Calculated properties

With BEEF-vdW, we obtain for W substituting for Ge in Hf5Ge3 [P63/mcm] (1 in 12) (remark: doubtful: it includes the strain energy of another functional's geometry) a substitution energy E_sub of 2.5 eV.

Calculations on Bi on the Pb site (next to 4 S and 2 Se) in PbSnSSe [P2/m] (1 out of 8) with optB88-vdW (remark: doubtful: it includes the strain energy of another functional's geometry) yield a substitution energy E_sub of 0.9 eV.

With PET-OMAD-S (machine-learned potential), we obtain for Cd substituting for Al in Nb6WAl [Pm-3] (1 in 4) a substitution energy E_sub of 1.3 eV.

Calculations on Ge substituting for Si in ZrPdSi [Pnma] (1 in 8) with DFT-LDA (remark: doubtful: it includes the strain energy of another functional's geometry) yield a substitution energy E_sub of 0.3 eV.